Computed values

Within PBE, the (100) surface of IrO2 (space group P42/mnm) (9.0 Å film) is found to have a work function of 6.17 eV.